Relaxed structures from a DFT study of these cases:
- a 2-atom Al cluster on hydroxylated monoclinic HfO2(-111), with 2.3 terminal OH and 2.3 bridging OH per nm²
- a single Al adatom on hydroxylated monoclinic HfO2(-111), with 2.3 terminal OH and 2.3 bridging OH per nm²
- a 3-atom Al cluster on hydroxylated monoclinic HfO2(-111), with 2.3 terminal OH and 2.3 bridging OH per nm²
- a 4-atom Al cluster on hydroxylated monoclinic HfO2(-111), with 2.3 terminal OH and 2.3 bridging OH per nm²
- a 5-atom Al cluster on hydroxylated monoclinic HfO2(-111), with 2.3 terminal OH and 2.3 bridging OH per nm²
- a 6-atom Al cluster on hydroxylated monoclinic HfO2(-111), with 2.3 terminal OH and 2.3 bridging OH per nm²

They can include metastable forms and reference structures, such as a clean host or a free molecule. Learned potentials proposed many of the starting structures, and made any amorphous part.

A slab (Al3H12Hf36O78, net moment 1 μB), relaxed in PBEsol with the first 45 atoms held:
129
Lattice="11.8704 0 0 -4.9449 11.0328 0 0 0 29.8" pbc="T T F"
H 5.752 0.768 2.002
H 0.146 4.445 2.002
H 6.412 8.123 2.002
O 6.536 0.736 2.554
O 0.931 4.414 2.554
O 7.197 8.091 2.554
H 7.313 2.318 2.788
H 1.708 5.995 2.788
H -3.897 9.673 2.788
O 7.826 3.063 3.194
O 2.221 6.74 3.194
O -3.384 10.418 3.194
O 10.59 0.437 3.717
O 4.985 4.115 3.717
O -0.62 7.792 3.717
O 4.18 0.523 3.891
O -1.425 4.201 3.891
O 4.84 7.878 3.891
O 1.743 1.993 4.308
Hf 9.5 2.306 4.263
O 8.008 5.67 4.308
Hf 3.895 5.984 4.263
O 2.403 9.348 4.308
Hf -1.71 9.662 4.263
Hf 6.26 0.164 4.484
O 8.253 0.694 4.527
Hf 3.756 2.563 4.467
Hf 0.655 3.842 4.484
O 2.648 4.372 4.527
Hf -1.849 6.241 4.467
Hf 6.92 7.519 4.484
O -2.957 8.05 4.527
Hf 4.416 9.918 4.467
Hf 0.508 0.409 4.787
Hf 6.773 4.087 4.787
Hf 1.168 7.764 4.787
O 5.818 2.115 5.187
O 0.212 5.793 5.187
O 6.478 9.47 5.187
O -0.556 2.245 5.378
O 5.71 5.923 5.378
O 0.105 9.6 5.378
O 8.502 3.201 5.728
O 2.897 6.879 5.728
O -2.708 10.556 5.728
O 3.698 2.764 6.432
O -1.909 6.451 6.435
O 4.37 10.135 6.43
O 6.606 0.148 6.796
O 1.006 3.829 6.779
O 7.281 7.522 6.802
O 0.205 0.295 6.942
O 6.478 3.983 6.935
O 0.864 7.653 6.942
Hf 5.489 1.973 7.288
Hf -0.114 5.65 7.281
Hf 6.151 9.334 7.288
Hf -0.266 2.28 7.539
Hf 5.999 5.966 7.54
O 4.23 0.409 7.623
O -1.386 4.086 7.603
O 4.878 7.769 7.58
Hf 0.384 9.63 7.596
O 9.627 1.678 7.698
O 4.028 5.366 7.686
Hf 2.899 7.176 7.749
O -1.601 9.037 7.681
Hf 8.508 3.492 7.751
Hf -2.693 10.859 7.757
Hf 8.35 0.117 7.979
Hf 2.758 3.804 7.977
Hf -2.846 7.479 8.004
O 1.761 1.802 8.348
O 2.431 9.159 8.343
O 8.031 5.474 8.36
O 7.225 1.955 8.505
O 1.629 5.626 8.498
O -3.977 9.328 8.556
O 4.557 3.015 8.835
O -1.058 6.664 8.836
O 5.178 10.303 8.844
O -0.274 2.557 9.569
O 6.008 6.294 9.569
O 0.313 9.756 9.633
O 8.796 3.519 9.92
O 3.203 7.186 9.908
O -2.333 10.926 9.918
O 2.445 3.669 10.059
O -3.161 7.368 10.104
O 3.065 11.029 10.067
Hf 1.447 1.691 10.502
Hf 7.747 5.374 10.494
Hf 2.09 9.012 10.491
O 0.003 5.039 10.741
O 5.543 1.448 10.802
Hf 7.579 1.936 10.79
Hf 4.503 3.28 10.795
Hf 1.997 5.598 10.801
Hf -1.092 6.821 10.798
Hf -3.613 9.378 10.772
Hf 5.106 10.572 10.792
O 0.182 0.123 10.851
O 6.292 8.797 10.913
Hf -1.263 3.447 11.044
O 6.507 3.804 10.967
Hf 5.006 7.169 11.042
O 0.914 7.399 11.047
Hf -0.585 10.883 11.182
O 9.649 1.565 11.395
O 4.071 5.283 11.422
O 3.922 9.003 11.535
O -2.337 5.317 11.56
O -1.551 8.766 11.569
O 3.207 1.858 11.719
O 1.221 10.082 12.048
O 0.412 2.711 12.09
O 6.693 6.37 12.097
H 0.95 3.506 12.472
H 7.258 7.074 12.514
H 1.72 10.863 12.468
O 7.331 1.315 12.708
O 1.703 4.877 12.69
O -3.728 8.662 12.876
H 8.124 1.286 13.267
H 2.47 4.813 13.283
Al -2.03 9.383 13.287
Al 2.82 0.978 13.393
H 7.458 9.063 13.442
Al -0.278 10.75 14.504

A slab (Al3H12Hf36O78, net moment 1 μB), relaxed in rev-vdW-DF2 with the first 45 atoms held:
129
Lattice="11.8704 0 0 -4.9449 11.0328 0 0 0 29.8" pbc="T T F"
H 5.752 0.768 2.002
H 0.146 4.445 2.002
H 6.412 8.123 2.002
O 6.536 0.736 2.554
O 0.931 4.414 2.554
O 7.197 8.091 2.554
H 7.313 2.318 2.788
H 1.708 5.995 2.788
H -3.897 9.673 2.788
O 7.826 3.063 3.194
O 2.221 6.74 3.194
O -3.384 10.418 3.194
O 10.59 0.437 3.717
O 4.985 4.115 3.717
O -0.62 7.792 3.717
O 4.18 0.523 3.891
O -1.425 4.201 3.891
O 4.84 7.878 3.891
O 1.743 1.993 4.308
Hf 9.5 2.306 4.263
O 8.008 5.67 4.308
Hf 3.895 5.984 4.263
O 2.403 9.348 4.308
Hf -1.71 9.662 4.263
Hf 6.26 0.164 4.484
O 8.253 0.694 4.527
Hf 3.756 2.563 4.467
Hf 0.655 3.842 4.484
O 2.648 4.372 4.527
Hf -1.849 6.241 4.467
Hf 6.92 7.519 4.484
O -2.957 8.05 4.527
Hf 4.416 9.918 4.467
Hf 0.508 0.409 4.787
Hf 6.773 4.087 4.787
Hf 1.168 7.764 4.787
O 5.818 2.115 5.187
O 0.212 5.793 5.187
O 6.478 9.47 5.187
O -0.556 2.245 5.378
O 5.71 5.923 5.378
O 0.105 9.6 5.378
O 8.502 3.201 5.728
O 2.897 6.879 5.728
O -2.708 10.556 5.728
O 3.691 2.757 6.447
O 4.364 10.13 6.446
O -1.916 6.443 6.451
O 6.609 0.143 6.812
O 1.01 3.824 6.795
O 7.284 7.518 6.818
O 0.203 0.29 6.961
O 6.474 3.978 6.954
O 0.861 7.65 6.96
Hf 5.489 1.974 7.31
Hf -0.113 5.651 7.304
Hf 6.151 9.336 7.311
Hf -0.267 2.275 7.567
O -1.386 4.084 7.636
Hf 5.998 5.96 7.568
O 4.879 7.766 7.615
Hf 0.382 9.623 7.626
O 4.23 0.406 7.66
O 9.625 1.669 7.708
O 4.025 5.355 7.693
O -1.604 9.028 7.689
Hf 8.505 3.483 7.769
Hf 2.897 7.168 7.768
Hf -2.695 10.851 7.775
Hf 8.347 0.107 8.012
Hf 2.755 3.793 8.01
Hf -2.848 7.467 8.033
O 1.765 1.795 8.382
O 8.035 5.467 8.393
O 2.434 9.151 8.376
O 7.221 1.947 8.54
O 1.625 5.619 8.532
O -3.979 9.321 8.592
O 4.559 3.009 8.878
O -1.052 6.662 8.879
O 5.185 10.303 8.889
O -0.284 2.527 9.614
O 6 6.268 9.613
O 0.306 9.735 9.677
O 3.205 7.173 9.948
O 8.801 3.507 9.958
O -2.332 10.916 9.961
O 2.437 3.654 10.113
O 3.057 11.012 10.121
O -3.163 7.353 10.153
Hf 1.454 1.678 10.549
Hf 7.749 5.359 10.543
Hf 2.092 8.997 10.538
O 5.538 1.421 10.845
O -0.002 5.019 10.778
Hf -3.61 9.359 10.832
O 0.189 0.109 10.936
Hf 7.574 1.919 10.861
Hf 4.502 3.264 10.853
Hf 1.992 5.583 10.875
Hf -1.093 6.814 10.855
O 6.29 8.77 10.94
Hf 5.108 10.556 10.852
O 6.506 3.789 11.023
Hf -1.271 3.431 11.102
Hf 5.001 7.15 11.102
O 0.911 7.39 11.111
Hf -0.6 10.859 11.251
O 9.647 1.546 11.462
O 4.067 5.263 11.492
O -2.343 5.304 11.638
O -1.559 8.756 11.646
O 3.918 8.986 11.615
O 3.2 1.845 11.802
O 1.216 10.049 12.122
O 0.403 2.683 12.165
O 6.688 6.34 12.171
H 0.925 3.45 12.577
H 7.245 7.013 12.627
H 1.714 10.797 12.563
O 7.323 1.369 12.803
O 1.695 4.927 12.789
O -3.745 8.71 12.954
H 8.1 1.363 13.385
H 2.446 4.891 13.403
Al -2.021 9.367 13.401
Al 2.85 0.998 13.511
H 7.428 9.106 13.512
Al -0.23 10.729 14.624

A slab (Al4H12Hf36O78), relaxed in r2SCAN+rVV10 with the first 45 atoms held:
130
Lattice="11.8704 0 0 -4.9449 11.0328 0 0 0 29.8" pbc="T T F"
H 5.752 0.768 2.002
H 0.146 4.445 2.002
H 6.412 8.123 2.002
O 6.536 0.736 2.554
O 0.931 4.414 2.554
O 7.197 8.091 2.554
H 7.313 2.318 2.788
H 1.708 5.995 2.788
H -3.897 9.673 2.788
O 7.826 3.063 3.194
O 2.221 6.74 3.194
O -3.384 10.418 3.194
O 10.59 0.437 3.717
O 4.985 4.115 3.717
O -0.62 7.792 3.717
O 4.18 0.523 3.891
O -1.425 4.201 3.891
O 4.84 7.878 3.891
O 1.743 1.993 4.308
Hf 9.5 2.306 4.263
O 8.008 5.67 4.308
Hf 3.895 5.984 4.263
O 2.403 9.348 4.308
Hf -1.71 9.662 4.263
Hf 6.26 0.164 4.484
O 8.253 0.694 4.527
Hf 3.756 2.563 4.467
Hf 0.655 3.842 4.484
O 2.648 4.372 4.527
Hf -1.849 6.241 4.467
Hf 6.92 7.519 4.484
O -2.957 8.05 4.527
Hf 4.416 9.918 4.467
Hf 0.508 0.409 4.787
Hf 6.773 4.087 4.787
Hf 1.168 7.764 4.787
O 5.818 2.115 5.187
O 0.212 5.793 5.187
O 6.478 9.47 5.187
O -0.556 2.245 5.378
O 5.71 5.923 5.378
O 0.105 9.6 5.378
O 8.502 3.201 5.728
O 2.897 6.879 5.728
O -2.708 10.556 5.728
O 3.716 2.79 6.43
O -1.902 6.456 6.437
O 4.36 10.134 6.435
O 6.625 0.167 6.794
O 1.003 3.836 6.804
O 7.277 7.507 6.791
O 0.2 0.296 6.943
O 6.46 3.971 6.948
O 0.874 7.661 6.951
Hf 5.497 1.981 7.295
Hf -0.137 5.67 7.324
Hf 6.16 9.335 7.287
Hf 5.994 5.965 7.535
Hf 0.394 9.648 7.543
O 4.219 0.413 7.553
Hf -0.282 2.28 7.576
O -1.383 4.08 7.596
O 4.878 7.769 7.589
O 9.608 1.678 7.673
O 4.013 5.352 7.7
Hf 2.911 7.178 7.746
O -1.564 9.035 7.719
Hf -2.696 10.85 7.744
Hf 8.513 3.496 7.753
Hf 8.362 0.127 8.005
Hf 2.745 3.782 7.971
Hf -2.826 7.462 8.01
O 1.771 1.803 8.32
O 8.015 5.481 8.341
O 2.434 9.164 8.356
O 1.622 5.635 8.539
O -3.97 9.311 8.504
O 7.221 1.964 8.561
O 5.2 10.334 8.845
O 4.499 2.906 8.87
O -1.079 6.608 8.896
O -0.311 2.463 9.617
O 5.97 6.247 9.568
O 0.436 10.062 9.565
O 8.868 3.543 9.873
O 3.228 7.207 9.904
O -2.386 10.894 9.895
O 8.068 0.039 10.125
O 2.4 3.682 10.078
O -3.179 7.37 10.088
Hf 1.454 1.655 10.46
Hf 7.701 5.362 10.463
Hf 2.153 9.082 10.481
Hf 1.986 5.641 10.729
Hf 7.61 2.046 10.833
Hf 4.447 3.23 10.814
O 6.429 3.815 10.806
O 0.911 7.512 10.805
O 6.258 8.717 10.758
Hf -3.615 9.288 10.802
Hf 5.175 10.509 10.806
Hf -1.11 7.047 10.944
O 0.254 0.046 10.987
O -0.028 5.129 10.983
O 5.648 1.476 11.051
Hf -1.281 3.523 11.145
Hf 4.999 7.141 11.054
Hf -0.591 10.879 11.051
O 3.985 5.244 11.433
O -1.536 9.034 11.424
O 9.699 1.415 11.591
O 3.245 1.659 11.553
O -2.447 5.495 11.613
O 3.92 8.997 11.577
O 0.514 2.63 12.011
O 6.665 6.359 12.101
O 1.085 10.023 12.102
H 7.189 7.12 12.486
H 1.652 10.648 12.584
O 8.007 8.601 12.703
H 0.752 2.701 12.943
O 1.689 5.511 12.852
O 7.603 1.314 12.983
Al 9.237 2.159 13.239
Al 9.127 4.72 13.293
H -3.091 8.533 13.274
Al -0.103 5.693 13.367
H 6.88 1.652 13.523
H 2.421 5.343 13.452
Al -1.015 3.541 14.724

A slab (Al4H12Hf36O78), relaxed in r2SCAN+rVV10 with the first 45 atoms held:
130
Lattice="11.8704 0 0 -4.9449 11.0328 0 0 0 29.8" pbc="T T F"
H 5.752 0.768 2.002
H 0.146 4.445 2.002
H 6.412 8.123 2.002
O 6.536 0.736 2.554
O 0.931 4.414 2.554
O 7.197 8.091 2.554
H 7.313 2.318 2.788
H 1.708 5.995 2.788
H -3.897 9.673 2.788
O 7.826 3.063 3.194
O 2.221 6.74 3.194
O -3.384 10.418 3.194
O 10.59 0.437 3.717
O 4.985 4.115 3.717
O -0.62 7.792 3.717
O 4.18 0.523 3.891
O -1.425 4.201 3.891
O 4.84 7.878 3.891
O 1.743 1.993 4.308
Hf 9.5 2.306 4.263
O 8.008 5.67 4.308
Hf 3.895 5.984 4.263
O 2.403 9.348 4.308
Hf -1.71 9.662 4.263
Hf 6.26 0.164 4.484
O 8.253 0.694 4.527
Hf 3.756 2.563 4.467
Hf 0.655 3.842 4.484
O 2.648 4.372 4.527
Hf -1.849 6.241 4.467
Hf 6.92 7.519 4.484
O -2.957 8.05 4.527
Hf 4.416 9.918 4.467
Hf 0.508 0.409 4.787
Hf 6.773 4.087 4.787
Hf 1.168 7.764 4.787
O 5.818 2.115 5.187
O 0.212 5.793 5.187
O 6.478 9.47 5.187
O -0.556 2.245 5.378
O 5.71 5.923 5.378
O 0.105 9.6 5.378
O 8.502 3.201 5.728
O 2.897 6.879 5.728
O -2.708 10.556 5.728
O 3.709 2.787 6.439
O -1.907 6.466 6.432
O 4.375 10.133 6.431
O 6.612 0.162 6.802
O 1.015 3.835 6.797
O 7.293 7.52 6.798
O 0.201 0.292 6.942
O 6.472 3.975 6.951
O 0.862 7.661 6.951
Hf 5.472 1.989 7.323
Hf -0.119 5.675 7.316
Hf 6.161 9.326 7.285
Hf -0.275 2.291 7.519
Hf 6.008 5.97 7.543
O 4.211 0.409 7.573
O -1.394 4.089 7.565
O 4.883 7.768 7.565
Hf 0.392 9.647 7.598
O 9.613 1.671 7.676
Hf 8.514 3.498 7.735
O 4.046 5.349 7.719
Hf 2.909 7.17 7.745
O -1.585 9.05 7.73
Hf -2.686 10.862 7.746
Hf 8.358 0.101 7.969
Hf 2.776 3.79 8.005
Hf -2.808 7.454 8.022
O 1.746 1.813 8.321
O 8.036 5.476 8.347
O 2.455 9.152 8.319
O 7.223 1.947 8.544
O 1.639 5.636 8.507
O -3.976 9.315 8.547
O 4.518 2.88 8.924
O -1.086 6.642 8.861
O 5.205 10.308 8.86
O -0.319 2.555 9.553
O 6.015 6.33 9.565
O 0.462 10 9.612
O 8.834 3.51 9.872
O 3.222 7.22 9.899
O -2.421 10.96 9.928
O 8.042 0.007 10.083
O 2.416 3.694 10.086
O -3.19 7.334 10.151
Hf 1.409 1.718 10.431
Hf 7.751 5.378 10.475
Hf 2.119 9.024 10.466
Hf 7.656 1.966 10.697
Hf -3.615 9.348 10.703
O 6.502 3.815 10.818
O -0.008 5.044 10.772
Hf 1.976 5.627 10.795
Hf 5.138 10.572 10.81
Hf 4.489 3.371 10.944
O 6.303 8.792 10.908
O 0.216 0.126 10.97
Hf -1.117 6.809 10.954
Hf 5.011 7.191 11.038
O 0.908 7.427 10.959
Hf -1.267 3.469 11.061
O 5.665 1.461 11.151
O -1.52 8.957 11.21
Hf -0.647 10.881 11.203
O 9.63 1.561 11.408
O 4.066 5.335 11.411
O 3.131 1.741 11.569
O 9.491 5.223 11.567
O 3.93 9.021 11.553
O 0.402 2.705 12.092
O 6.675 6.334 12.104
O 1.187 9.97 12.064
H 0.914 3.475 12.479
H 7.233 6.91 12.644
O 1.734 4.944 12.695
O -3.497 9.039 12.822
O 7.466 1.966 12.855
H 1.268 9.691 12.987
Al 5.716 1.659 13.145
Al -1.643 8.59 13.145
H 2.495 4.89 13.283
H 8.204 1.772 13.436
Al 3.277 1.848 13.458
H -3.988 9.569 13.457
Al -0.645 10.776 14.332

A slab (Al4H12Hf36O78), relaxed in r2SCAN+rVV10 with the first 45 atoms held:
130
Lattice="11.8704 0 0 -4.9449 11.0328 0 0 0 29.8" pbc="T T F"
H 5.752 0.768 2.002
H 0.146 4.445 2.002
H 6.412 8.123 2.002
O 6.536 0.736 2.554
O 0.931 4.414 2.554
O 7.197 8.091 2.554
H 7.313 2.318 2.788
H 1.708 5.995 2.788
H -3.897 9.673 2.788
O 7.826 3.063 3.194
O 2.221 6.74 3.194
O -3.384 10.418 3.194
O 10.59 0.437 3.717
O 4.985 4.115 3.717
O -0.62 7.792 3.717
O 4.18 0.523 3.891
O -1.425 4.201 3.891
O 4.84 7.878 3.891
O 1.743 1.993 4.308
Hf 9.5 2.306 4.263
O 8.008 5.67 4.308
Hf 3.895 5.984 4.263
O 2.403 9.348 4.308
Hf -1.71 9.662 4.263
Hf 6.26 0.164 4.484
O 8.253 0.694 4.527
Hf 3.756 2.563 4.467
Hf 0.655 3.842 4.484
O 2.648 4.372 4.527
Hf -1.849 6.241 4.467
Hf 6.92 7.519 4.484
O -2.957 8.05 4.527
Hf 4.416 9.918 4.467
Hf 0.508 0.409 4.787
Hf 6.773 4.087 4.787
Hf 1.168 7.764 4.787
O 5.818 2.115 5.187
O 0.212 5.793 5.187
O 6.478 9.47 5.187
O -0.556 2.245 5.378
O 5.71 5.923 5.378
O 0.105 9.6 5.378
O 8.502 3.201 5.728
O 2.897 6.879 5.728
O -2.708 10.556 5.728
O 3.691 2.76 6.439
O -1.901 6.451 6.432
O 4.367 10.12 6.426
O 6.611 0.163 6.794
O 1.011 3.829 6.799
O 7.275 7.5 6.794
O 0.202 0.3 6.932
O 6.47 3.978 6.945
O 0.863 7.647 6.951
Hf 5.476 1.982 7.311
Hf -0.113 5.657 7.29
Hf 6.165 9.327 7.289
Hf -0.275 2.28 7.532
O 4.222 0.405 7.618
O -1.389 4.093 7.614
Hf 5.991 5.954 7.593
O 4.894 7.764 7.618
Hf 0.399 9.637 7.581
O 9.613 1.693 7.676
Hf 8.503 3.512 7.736
O 4.012 5.349 7.676
Hf 2.92 7.177 7.741
O -1.575 9.03 7.703
Hf -2.69 10.837 7.756
Hf 8.363 0.114 7.957
Hf 2.78 3.776 8.006
Hf -2.855 7.471 7.987
O 1.747 1.782 8.348
O 8.048 5.482 8.347
O 2.464 9.156 8.306
O 7.225 1.971 8.528
O 1.633 5.625 8.52
O -3.969 9.312 8.504
O -1.075 6.643 8.848
O 5.225 10.365 8.82
O 4.545 2.971 8.874
O -0.306 2.546 9.575
O 5.962 6.146 9.618
O 0.443 9.904 9.6
O 8.726 3.527 9.934
O 3.208 7.226 9.912
O 8.03 0 10.045
O -2.411 10.909 9.954
O 2.369 3.625 10.107
O -3.201 7.333 10.088
Hf 1.434 1.675 10.463
Hf 7.697 5.417 10.511
Hf 2.148 9.019 10.472
Hf 7.607 1.903 10.725
Hf 1.949 5.647 10.707
O 5.603 1.391 10.827
O -0.005 5.028 10.799
Hf -1.133 6.881 10.803
O 6.282 8.782 10.794
Hf -3.613 9.288 10.846
Hf 5.174 10.577 10.774
Hf 4.414 3.191 10.916
O 0.872 7.424 10.898
Hf -1.314 3.482 11.022
O 0.246 0.12 11.056
Hf 4.95 7.243 11.149
Hf -0.614 10.792 11.147
O 4.05 5.187 11.232
O 6.516 3.787 11.293
O -1.533 8.876 11.349
O 9.637 1.545 11.374
O 3.937 9.113 11.51
O -2.351 5.328 11.563
O 3.152 1.669 11.653
O 1.174 9.952 12.049
O 6.742 6.422 12.083
O 0.308 2.671 12.157
H 7.219 7.125 12.583
H 0.096 1.951 12.762
O 1.922 5.307 12.781
O -3.841 8.769 12.777
O 7.536 2.138 12.854
H 1.238 9.833 12.997
H 1.484 4.511 13.108
Al 6.27 3.404 13.197
Al 3.771 5.581 13.157
H -3.065 8.809 13.344
Al 4.071 1.44 13.461
H 8.014 1.632 13.513
Al 4.416 3.625 14.741

A slab (Al4H12Hf36O78), relaxed in r2SCAN+rVV10 with the first 45 atoms held:
130
Lattice="11.8704 0 0 -4.9449 11.0328 0 0 0 29.8" pbc="T T F"
H 5.752 0.768 2.002
H 0.146 4.445 2.002
H 6.412 8.123 2.002
O 6.536 0.736 2.554
O 0.931 4.414 2.554
O 7.197 8.091 2.554
H 7.313 2.318 2.788
H 1.708 5.995 2.788
H -3.897 9.673 2.788
O 7.826 3.063 3.194
O 2.221 6.74 3.194
O -3.384 10.418 3.194
O 10.59 0.437 3.717
O 4.985 4.115 3.717
O -0.62 7.792 3.717
O 4.18 0.523 3.891
O -1.425 4.201 3.891
O 4.84 7.878 3.891
O 1.743 1.993 4.308
Hf 9.5 2.306 4.263
O 8.008 5.67 4.308
Hf 3.895 5.984 4.263
O 2.403 9.348 4.308
Hf -1.71 9.662 4.263
Hf 6.26 0.164 4.484
O 8.253 0.694 4.527
Hf 3.756 2.563 4.467
Hf 0.655 3.842 4.484
O 2.648 4.372 4.527
Hf -1.849 6.241 4.467
Hf 6.92 7.519 4.484
O -2.957 8.05 4.527
Hf 4.416 9.918 4.467
Hf 0.508 0.409 4.787
Hf 6.773 4.087 4.787
Hf 1.168 7.764 4.787
O 5.818 2.115 5.187
O 0.212 5.793 5.187
O 6.478 9.47 5.187
O -0.556 2.245 5.378
O 5.71 5.923 5.378
O 0.105 9.6 5.378
O 8.502 3.201 5.728
O 2.897 6.879 5.728
O -2.708 10.556 5.728
O 3.706 2.769 6.426
O -1.909 6.453 6.441
O 4.369 10.134 6.432
O 6.616 0.149 6.792
O 1.005 3.838 6.796
O 7.285 7.511 6.802
O 6.466 3.979 6.931
O 0.207 0.292 6.952
O 0.862 7.657 6.95
Hf 5.502 1.975 7.288
Hf -0.136 5.665 7.318
Hf 6.158 9.334 7.29
Hf 5.989 5.964 7.521
O 4.225 0.414 7.603
Hf -0.263 2.283 7.574
O -1.386 4.078 7.596
O 4.879 7.774 7.581
Hf 0.389 9.639 7.59
O 9.638 1.671 7.704
O 4.012 5.371 7.67
Hf 2.901 7.195 7.736
O -1.587 9.025 7.695
Hf -2.684 10.848 7.744
Hf 8.521 3.478 7.752
Hf 8.356 0.116 7.988
Hf 2.759 3.8 7.955
Hf -2.82 7.452 8.025
O 1.795 1.797 8.319
O 8.012 5.463 8.337
O 2.44 9.165 8.344
O 7.237 1.958 8.5
O 1.623 5.649 8.516
O -3.97 9.301 8.539
O 4.564 3.014 8.825
O -1.093 6.605 8.9
O 5.194 10.308 8.854
O -0.229 2.57 9.603
O 5.963 6.257 9.563
O 0.368 9.891 9.604
O 8.82 3.537 9.934
O 3.2 7.203 9.895
O -2.377 10.894 9.924
O 2.435 3.698 10.042
O 8.03 0.003 10.085
O -3.209 7.316 10.142
Hf 7.692 5.361 10.426
Hf 1.501 1.669 10.464
Hf 2.083 9.07 10.497
Hf 1.981 5.623 10.705
Hf -3.631 9.321 10.736
O 5.622 1.463 10.809
Hf 7.607 1.941 10.835
Hf 4.505 3.255 10.776
O 0.006 5.038 10.823
Hf 5.14 10.565 10.806
O 0.228 0.077 10.885
O 6.286 8.729 10.853
O 6.509 3.816 11.018
Hf -1.098 6.88 10.964
Hf 4.964 7.177 11.028
O 0.905 7.439 10.965
Hf -1.253 3.432 11.148
Hf -0.625 10.951 11.143
O -1.516 8.864 11.334
O 9.69 1.533 11.391
O 4.013 5.279 11.443
O 3.277 1.78 11.501
O 9.375 5.279 11.631
O 3.913 9.012 11.552
O 0.494 2.564 12.063
O 6.604 6.346 12.138
O 1.14 10.089 12.07
H 1.625 10.773 12.581
O 7.369 1.452 12.775
H 6.4 5.634 12.756
O -3.645 9.077 12.845
O 1.805 5.355 12.851
H 0.529 2.286 12.98
H 7.802 8.28 13.192
Al -1.812 9.429 13.212
H 8.149 1.475 13.336
H 2.665 5.23 13.264
Al -2.189 5.25 13.469
Al 0.235 5.419 13.745
Al -1.215 7.296 14.567

A slab (Al4H12Hf36O78), relaxed in PBEsol with the first 45 atoms held:
130
Lattice="11.8704 0 0 -4.9449 11.0328 0 0 0 29.8" pbc="T T F"
H 5.752 0.768 2.002
H 0.146 4.445 2.002
H 6.412 8.123 2.002
O 6.536 0.736 2.554
O 0.931 4.414 2.554
O 7.197 8.091 2.554
H 7.313 2.318 2.788
H 1.708 5.995 2.788
H -3.897 9.673 2.788
O 7.826 3.063 3.194
O 2.221 6.74 3.194
O -3.384 10.418 3.194
O 10.59 0.437 3.717
O 4.985 4.115 3.717
O -0.62 7.792 3.717
O 4.18 0.523 3.891
O -1.425 4.201 3.891
O 4.84 7.878 3.891
O 1.743 1.993 4.308
Hf 9.5 2.306 4.263
O 8.008 5.67 4.308
Hf 3.895 5.984 4.263
O 2.403 9.348 4.308
Hf -1.71 9.662 4.263
Hf 6.26 0.164 4.484
O 8.253 0.694 4.527
Hf 3.756 2.563 4.467
Hf 0.655 3.842 4.484
O 2.648 4.372 4.527
Hf -1.849 6.241 4.467
Hf 6.92 7.519 4.484
O -2.957 8.05 4.527
Hf 4.416 9.918 4.467
Hf 0.508 0.409 4.787
Hf 6.773 4.087 4.787
Hf 1.168 7.764 4.787
O 5.818 2.115 5.187
O 0.212 5.793 5.187
O 6.478 9.47 5.187
O -0.556 2.245 5.378
O 5.71 5.923 5.378
O 0.105 9.6 5.378
O 8.502 3.201 5.728
O 2.897 6.879 5.728
O -2.708 10.556 5.728
O 3.71 2.787 6.438
O -1.906 6.469 6.431
O 4.374 10.136 6.431
O 6.612 0.163 6.805
O 1.015 3.839 6.796
O 7.292 7.522 6.798
O 0.204 0.293 6.938
O 6.475 3.977 6.947
O 0.866 7.662 6.95
Hf 5.472 1.985 7.317
Hf -0.12 5.671 7.306
Hf 6.159 9.323 7.278
Hf -0.271 2.295 7.518
Hf 6.011 5.973 7.54
O 4.21 0.408 7.576
O -1.396 4.09 7.562
O 4.881 7.768 7.562
Hf 0.396 9.651 7.602
O 9.616 1.675 7.685
Hf 8.511 3.498 7.736
O 4.046 5.354 7.719
Hf 2.904 7.171 7.746
O -1.583 9.053 7.733
Hf -2.691 10.862 7.746
Hf 8.359 0.105 7.975
Hf 2.779 3.795 8.004
Hf -2.807 7.46 8.023
O 1.74 1.815 8.322
O 8.031 5.477 8.348
O 2.455 9.153 8.325
O 7.225 1.949 8.543
O 1.638 5.635 8.51
O -3.977 9.314 8.544
O 4.522 2.888 8.915
O -1.085 6.638 8.854
O 5.203 10.305 8.854
O -0.319 2.569 9.551
O 6.013 6.337 9.561
O 0.459 9.993 9.616
O 8.832 3.516 9.876
O 3.217 7.219 9.903
O -2.429 10.962 9.928
O 8.044 0.009 10.084
O 2.422 3.694 10.078
O -3.192 7.333 10.143
Hf 1.401 1.719 10.435
Hf 7.751 5.38 10.475
Hf 2.111 9.023 10.475
Hf 7.663 1.972 10.695
Hf -3.612 9.35 10.699
O 6.501 3.82 10.832
O -0.002 5.048 10.778
Hf 1.982 5.625 10.788
Hf 5.135 10.568 10.802
Hf 4.487 3.374 10.929
Hf -1.116 6.804 10.933
O 6.3 8.795 10.898
O 0.213 0.124 10.972
Hf 5.012 7.192 11.037
O 0.91 7.42 10.98
O 5.663 1.466 11.132
Hf -1.258 3.466 11.068
O -1.517 8.951 11.183
Hf -0.654 10.883 11.197
O 9.634 1.563 11.408
O 4.064 5.336 11.422
O 3.929 9.023 11.548
O 3.138 1.741 11.559
O 9.5 5.233 11.562
O 0.415 2.719 12.084
O 6.683 6.354 12.099
O 1.163 9.968 12.072
H 0.954 3.527 12.449
H 7.249 6.992 12.585
O 1.742 4.861 12.674
O 7.47 1.958 12.845
O -3.517 8.978 12.813
H 1.229 9.725 13.022
Al 5.708 1.651 13.116
Al -1.632 8.583 13.126
H 2.534 4.75 13.233
H 8.218 1.732 13.418
H -3.995 9.538 13.446
Al 3.269 1.853 13.461
Al -0.648 10.769 14.321
